{"formula": "HfTiB₄", "sg": "P6/mmm, no. 191", "case": "under uniaxial strain of +1.2% in the [0001] direction", "xc": "LAK", "mean atomic volume [Å^3/atom]": 9.4}
{"formula": "rutile PtO2", "sg": "P42/mnm", "xc": "SevenNet-l3i5 (machine-learned potential)", "mean atomic volume [Å^3/atom]": 11.4}
{"formula": "Pb₂TiSnO₆", "sg": "P4/mmm, no. 123", "case": "at a pressure of 9 GPa", "xc": "DFT (PBE)", "mean atomic volume [Å^3/atom]": 12.6}
{"formula": "V5P4Br4", "sg": "Cm", "case": "+1% biaxial strain in the (001) plane", "xc": "MACE-MPA-0 (machine-learned potential)", "mean atomic volume [Å^3/atom]": 20.2}
{"formula": "Nb₄CAs₃", "sg": "Pmmm, no. 47", "xc": "DFT (PBEsol)", "mean atomic volume [Å^3/atom]": 16.4}
{"formula": "MnFe₃", "sg": "Pm3̄m, no. 221", "case": "+0.5% (001) biaxial strain", "xc": "DFT (PBEsol)", "remark": "doubtful", "mean atomic volume [Å^3/atom]": 10.0}
{"formula": "HfZrSi₂O₈", "sg": "I4̄, no. 82", "xc": "MACE-MPA-0+D3(BJ) (machine-learned potential)", "mean atomic volume [Å^3/atom]": 9.9}
{"formula": "Nb₃CrN₄", "sg": "Imm2, no. 44", "xc": "CHGNet 0.3.0 (machine-learned potential)", "mean atomic volume [Å^3/atom]": 10.5}